First-principles data

bare C54-TiSi2(001), surface Ti atom (bonded to 5 Si, and to O of the adsorbate; level with the adsorbate-free surface's top heavy atom) beside reacted O2 (split into 2 × O (on Si and Ti)), coverage 0.64 per nm² by r2SCAN on r2SCAN+rVV10 geometries (remark: the thin slab distorts; the surface is metastable, as it has a lower form; other products may be lower) → ground-state QTAIM charge of Ti 1.45 e, final-state Bader charge of Ti, including the core-hole charge 1.05 e
bare (100) face of TiN, surface Ti atom (bonded to 5 N, and to F of the adsorbate; 0.1 Å above the adsorbate-free surface's top heavy atom; one of 4 alike) beside reacted SF6 (split into F2S (with no bond to the surface) and 4 × F (on Ti)), surface coverage 0.86 nm⁻² by r2SCAN on r2SCAN+rVV10 geometries (remark: other products may be lower) → ground-state QTAIM charge of Ti 2.05 e, final-state Bader charge of Ti, including the core-hole charge 1.69 e